Simulation summary

We ran r2SCAN+rVV10 on SrLa2I6 (Fmmm) and found that its computed VBM–CBM gap is 0.00 eV.
When SmMg4Rh5 (P4/mmm) is calculated with r2SCAN (remark: 4f levels left out), the computed VBM–CBM gap is 0.00 eV.
We ran HSE06 on TlSrHfF7 (Cmcm) and found that its computed VBM–CBM gap is 6.80 eV.
We ran PBE on Fe2WO6 (P42/mmc) and found that its computed VBM–CBM gap is 0.95 eV.
We ran DD-RSH-CAM with spin-orbit coupling on cubic potassium hexachlorostannate and found that its computed VBM–CBM gap is 5.75 eV.
When Cs2TlGdO4 (P21) is calculated with r2SCAN, the computed VBM–CBM gap is 2.36 eV.
When BaTe (F-43m) is calculated with r2SCAN+rVV10, the computed VBM–CBM gap is 2.84 eV.
When vanadium(III) oxyfluoride (Pca21) is calculated with PBE, the computed VBM–CBM gap is 0.15 eV.
We ran HSE06+D3 on NaAuTe (P63/mmc) and found that its computed VBM–CBM gap is 0.00 eV.
We ran G0W0 with spin-orbit coupling on Ra2MgTeO6 (Fm-3m) and found that its computed VBM–CBM gap is 4.30 eV.
When TiP2S6 (R3) is calculated with HSE06, the computed VBM–CBM gap is 2.22 eV.
When manganese(II) chloride (P-1) is calculated with r2SCAN+U, the computed VBM–CBM gap is 3.89 eV.